At the r2SCAN+rVV10 level, Zn14As2S17 [Amm2] shows a theoretical density of 3.90 g/cm3, a decomposition energy (negative if stable) of 29 meV atom⁻¹, an energy of cohesion of 3.31 eV/atom and a density of states at the Fermi level of 0.00 per eV per atom.

According to r2SCAN+rVV10, Cl1 K3 S3 [Ama2, no. 40] has a theoretical density of 2.01 g/cm3, a decomposition energy (negative if stable) of 60 meV atom⁻¹ and an energy of cohesion of 3.19 eV/atom.

At the DFT-r2SCAN level, Ba1 Si8 [R-3m, no. 166] shows a theoretical density of 2.98 g/cm3, a decomposition energy (negative if stable) of 86 meV atom⁻¹, an energy of cohesion of 4.44 eV/atom and a density of states at the Fermi level of 0.13 per eV per atom.

According to DFT-r2SCAN, C1 Hf2 P1 [P63/mmc, no. 194] has a theoretical density of 10.95 g/cm3, a decomposition energy (negative if stable) of 25 meV atom⁻¹, an energy of cohesion of 7.17 eV/atom and a density of states at the Fermi level of 0.37 per eV per atom.